First-principles data

We ran DFT-r2SCAN on GaAlF6 [R-3] and found that its highest phonon frequency is 750 cm-1, its highest longitudinal phonon frequency at gamma is 750 cm-1, its mean phonon frequency is 352 cm-1, its Debye temperature of the mean phonon frequency is 675 K, its widest phonon gap is 25 cm-1 and its zero point energy is 65.4 meV/atom.
We ran DFT-r2SCAN on Ca2N2Pt [I4/mmm] (remark: may be too low, without LO-TO splitting) and found that its highest phonon frequency is 760 cm-1.
We ran DFT-r2SCAN on MgOY3 [Pm-3m] and found that its highest phonon frequency is 355 cm-1, its mean phonon frequency is 186 cm-1, its Debye temperature of the mean phonon frequency is 357 K, its widest phonon gap is 79 cm-1, its zero point energy is 34.6 meV/atom and its isochoric specific heat at 298 K is 0.376 J/(g K).
We ran r²SCAN+U on AuCoO2 [P63/mmc] and found that its highest phonon frequency is 699 cm-1, its highest longitudinal phonon frequency at gamma is 699 cm-1, its mean phonon frequency is 386 cm-1, its Debye temperature of the mean phonon frequency is 740 K, its widest phonon gap is 38 cm-1 and its zero point energy is 71.7 meV/atom.